With PBEsol, we obtain for Cr on Cu's site at the 1/2⟨110⟩ edge dislocation in Cu (space group Fm-3m) (Burgers vector 1/2⟨110⟩, line along ⟨112⟩, glide plane (111), one defect per 8.7 Å of line) a d_NN(Cr) at the dislocation core of 2.48 Å, a net charge of Cr at the dislocation core from Löwdin population analysis of 0.08 e, a Hirshfeld-projected atomic moment of chromium at the dislocation core of 3.07 Bohr magnetons, a distance from the dislocation core center to the most stable site of 4.3 Å and an excess Voronoi volume of its most stable site in the clean dislocation core of 5.9 %.